First-principles data

crystal, symmetry, method, result
1.4 µm thick Ga2AsP layer with a doping concentration of 1.5 × 10¹⁶ cm⁻³, -, PBEsol, energy relative to the constituent binaries 8.4 meV/atom
"BAs, doped with 10^18.83 cm⁻³ Be, grown at 900 °C with anion share 0 and 10^−1 bar of hydrogen, annealed at 600 °C", -, VASP (PBEsol), log₁₀ of the free-hole density n_h in cm⁻³ 18.83; dopant supersaturation -0.442 eV
lithium hafnate, C2/m, HSE06, theoretical smallest direct gap 6.33 eV
Ag2ZnI4, Fddd, r2SCAN+D4, D_calc 5.31 g/cm3; formation energy with respect to competing phases 48 meV/atom
potassium tetrachloroborate, P2_1, r2SCAN+rVV10, STH binding energy 0.80 eV; ε_STH − ε_VBM 2.32 eV
Cl1 I2 Zr3, Cm, optB86b-vdW, magnetization M 0.00 Bohr magnetons per atom
LaPdSn, Pnma, PBEsol, magnetization M 0.00 Bohr magnetons per atom
bismuth telluroiodide(10-12) surface, P3m1, r2SCAN+rVV10, γ_surf 0.38 J/m^2
cotunnite-type calcium hydride(100) surface, -, r2SCAN+rVV10, γ_surf 0.73 J/m^2
NiAs-type nickel bismuthide(10-10) surface, -, "learned potential, on a structure that it relaxed and DFT didn't", H adsorption energy from a machine-learned potential (structure relaxed with the same potential) -0.33 eV; O adsorption energy from a machine-learned potential (structure relaxed with the same potential) 1.21 eV; hydrogen adsorption energy minus oxygen adsorption energy with structures relaxed and evaluated by a machine-learning potential -1.54 eV
Co1 Ge1 Sn2, Cmce, r2SCAN, heat of formation 0.10 eV/atom
"Si: silicon with 3 B added and 4 Si removed, in charge state −2, structure dbeac6", -, our DFT code (PBEsol), energy referenced to the starting point -2.54 eV